## B2 LaMg [Pm-3m]
isotropic Eliashberg theory in PBEsol results
Tc (isotropic Migdal–Eliashberg): 0.7 K

## monoclinic ZrNb₂O₆F₂ [Cm]
r2SCAN+rVV10 results
net spin moment: 0.00 μB/atom

## hexagonal ordered RbZnAs₀.₅P₀.₅ [P6̄m2]
HSE06 results
calculated E_gap: 1.12 eV

## monoclinic Lu₄Nb₃VO₁₆ [P2]
r2SCAN+rVV10 results
ρ: 7.75 g/cc
energy relative to competing phases: 22 meV atom⁻¹
E_coh per atom: 7.13 eV per atom

## trigonal LiBiSb₂ [P3̄m1]
PBEsol results
ρ: 7.32 g/cc
total density of states (TDOS) at EF: 0.44 per eV per atom

## triclinic La₂Cd₃Sn₃O₁₂ [P1̄]
r2SCAN results
electron density-of-states effective mass: 0.29 mₑ
electron effective mass in the lightest direction: 0.28 mₑ
m*e along the heaviest axis: 0.31 mₑ
energy of the next band above the CBM at the same k-point, relative to the CBM: 2.59 eV
valence-band DOS effective mass: 3.01 mₑ
mh* along the lightest direction: 0.82 mₑ

## monoclinic AgSbS₂ (silver antimony sulfide) [C2]
rev-vdW-DF2 results
E_form: -0.21 eV per atom
experimental value: AgSbS2 (phase not stated): formation enthalpy -103 kJ/mol (298 K, EMF)

## RbB2F7 [P1]
HSE06, on the structure from r2SCAN results
HSE06 electronic dielectric constant: 1.72